Computed values

formula & space group & case & method & remark & static permittivity & experiment \\
\hline
zincblende zinc(II) selenide & - & [001] axis strained uniaxially by +3% & SOGGA & doubtful & 10.3 & unstrained ZnSe (F-43m): static permittivity 8.7 \\
Al3 Ga1 S2 Se4 & Cm & - & PBEsol & - & 7.6 & - \\